Within hybrid DFT (HSE06), the (100) surface of Ba2CuO3 [Immm] (5.6 Å film) (remark: doubtful: it includes the strain energy of another functional's geometry) is found to have a surface energy per unit area of 1.34 J/m².